Simulation summary

formula; symmetry; system; method; remark; result
SrLa₄Ag₅; P4/mmm; -; r²SCAN; -; DOS near EF (about ±0.2 eV) 0.825 states/eV per atom
Ta₃W₄Cr; P4/mmm; (1 1 0)-oriented surface, t_film = 11.1 Å; HSE; -; DOS near EF (about ±0.2 eV) 0.561 states/eV per atom
VW₃N₄; Imm2; -; HSE; -; DOS near EF (about ±0.2 eV) 0.422 states/eV per atom
LaRhNiSnAs; P4/nmm; (1 0 0)-oriented surface, t_film = 12.8 Å; r²SCAN; -; DOS near EF (about ±0.2 eV) 0.648 states/eV per atom
Ti₂Pd₂Sn; R-3m; -; HSE; -; "DOS near EF (about ±0.2 eV) 0.358 states/eV per atom; spin polarisation near the Fermi level 53.10 %; largest on-site spin moment 0.988 Bohr magnetons"
VMo₁₁; -; (001)-oriented slab, ~13 Å slab cut parallel to {110} of the cubic parent structure, with W occupying the outermost Mo sites; GGA-PBEsol; doubtful; DOS near EF (about ±0.2 eV) 0.712 states/eV per atom
RhCu5; R32; -; r2SCAN+SOC; -; DOS near EF (about ±0.2 eV) 0.433 states/eV per atom
Ba2Pt; -; (11-20) film, about 9 Å thick, with Cu for the outermost Pt; r²SCAN; doubtful; DOS near EF (about ±0.2 eV) 0.917 states/eV per atom
Ti₃IrCo₂; P4/mmm; (1 1 0)-oriented surface, t_film = 8.3 Å; GGA-PBEsol; -; DOS near EF (about ±0.2 eV) 0.852 states/eV per atom
YB; Cmcm; (1 0 0)-oriented surface, t_film = 3.5 Å; HSE; doubtful; DOS near EF (about ±0.2 eV) 0.334 states/eV per atom
MnTe₂; Pa-3; (0 0 1)-oriented surface, t_film = 12.6 Å; BLYP; -; "DOS near EF (about ±0.2 eV) 0.861 states/eV per atom; spin polarisation near the Fermi level -56.37 %; largest on-site spin moment 3.413 Bohr magnetons"
Nb₄VMn₅; P4/mmm; -; r2SCAN+rVV10; -; DOS near EF (about ±0.2 eV) 0.281 states/eV per atom
rock-salt ZrN; Fm-3m; -; MVS; -; "DOS near EF (about ±0.2 eV) 0.322 states/eV per atom; average Fermi velocity 10.52 10⁵ m/s"
RhPtGe₂; Pmn2₁; -; mBEEF; -; DOS near EF (about ±0.2 eV) 0.163 states/eV per atom
HfCuSi₂; -; (100)-oriented slab, ≈7 Å thick, Cu → Ag substitution at the outermost Cu sites; HSE; -; DOS near EF (about ±0.2 eV) 0.378 states/eV per atom
Ba₄In₂O; I4₁/amd; (0 0 1)-oriented surface, t_film = 15.2 Å; HSE; -; DOS near EF (about ±0.2 eV) 0.907 states/eV per atom
FePt₄Pd₄; I4/mmm; (1 1 0)-oriented surface, t_film = 17.4 Å; HSE; -; "DOS near EF (about ±0.2 eV) 0.446 states/eV per atom; spin polarisation near the Fermi level -40.08 %; largest on-site spin moment 3.823 Bohr magnetons"
Y₃PdAl₅; P-62m; (10-10)-oriented surface, t_film = 12.1 Å; SOGGA; -; DOS near EF (about ±0.2 eV) 0.697 states/eV per atom
BaAg₄Zn₄; I4/m; (1 0 1)-oriented surface, t_film = 8.1 Å; GGA-PBEsol; -; DOS near EF (about ±0.2 eV) 0.410 states/eV per atom
MgCu5; -; (110) film, about 10 Å thick ({311} on the underlying cubic axes); SOGGA; -; DOS near EF (about ±0.2 eV) 0.349 states/eV per atom
Zr₃Te; P4/mmm; (1 1 0)-oriented surface, t_film = 10.5 Å; HSE; -; DOS near EF (about ±0.2 eV) 0.716 states/eV per atom
V₅Cr₄Zn; P4/mmm; (1 0 1)-oriented surface, t_film = 5.7 Å; GGA-PBEsol; -; DOS near EF (about ±0.2 eV) 1.220 states/eV per atom
Hf₄VC₅; I4/mmm; (1 1 0)-oriented surface, t_film = 9.1 Å; r²SCAN; -; DOS near EF (about ±0.2 eV) 0.223 states/eV per atom
HfCoGe; Pnma; (1 0 0)-oriented surface, t_film = 16.0 Å; GGA-PBEsol; -; DOS near EF (about ±0.2 eV) 0.737 states/eV per atom